Computed values

| crystal | space group | method | E_surf [J/m²] |
|---|---|---|---|
| Ti3Zn2N(111) slab | P4132 | DFT-PBEsol | 2.2 |